Computed values

rhombohedral BiAlO3 by PBE -> density 8.24 g/cm³, energy above competing phases 61 meV/atom, cohesive energy 5.11 eV/atom [expt.: density 8.201 g/cm³ (perovskite, from unit-cell volume)]